Calculated properties

Crystal; Space group; Functional; Remark; ΔE_f [eV/atom]
TaMo2S2Se4; P3m1; r2SCAN+rVV10; -; -0.73
NbGaN2; P3m1; rVV10; -; -0.49
Cs2HgTe2; I4/mmm; DFT (PBEsol); -; -0.73
CaZn3Ga; I4mm; DFT (PBEsol); -; -0.30
ScGa2AlN4; P-4m2; MACE-MPA-0 (machine-learned potential); -; -0.97
Hf2CSe; R-3m; DFT (r2SCAN); -; -1.26
TaNb3C2Sb2; P3m1; hybrid DFT (HSE06); -; -0.52
TiV3Ru4; P4/mmm; DFT (PBEsol); -; -0.34
Hg4SSe2Te; I-42m; rVV10; doubtful: it includes the strain energy of another functional's geometry; -0.09
Ag2Ga2Se3Te; R3m; rev-vdW-DF2; doubtful: it includes the strain energy of another functional's geometry; -0.03
Ga2Al4PNAs4; Cm; MS-PBEl; doubtful: it includes the strain energy of another functional's geometry; -0.46
Ta2IrAl3; P63/mmc; DFT (r2SCAN); -; -0.65
GdYMn2Fe2Si4; C222; SevenNet-l3i5 (machine-learned potential); -; -0.67
BaSrGe4As4; P2/m; optB88-vdW; -; -0.47
Mg2Ge2PSb3; C2; PBEsol+D3(BJ); -; -0.02
Ti3BC3; P4/mmm; DFT (PBEsol); -; -0.79
Sr2Li2HfSe5; C2/m; rev-vdW-DF2; doubtful: it includes the strain energy of another functional's geometry; -1.63
Zn4Se3Te; Cm; DFT-LDA; doubtful: it includes the strain energy of another functional's geometry; -0.56
Mg3ZnZr4Bi4; I4mm; DFT (r2SCAN); -; -0.41
MgZrRuAg; P4mm; DFT-LDA; -; -0.27
Zr4AuSnC2; P-6m2; r2SCAN+D3(BJ)+SOC; -; -0.88
TiAgNiAl; F-43m; DFT (r2SCAN); -; -0.28
TiW2N3; P63mc; DFT (PBEsol); -; -0.63
GaAl2NP2; P3m1; vdW-DF-C09; doubtful: it includes the strain energy of another functional's geometry; -0.54